Computed values

BaLaIr2Ge2 (P4mm); HSE12s (remark: doubtful: it relaxed to a cell whose proportions differ from the given one's by over 8%); electronic density of states near the Fermi level (within about 0.2 eV) 0.518 states/eV per atom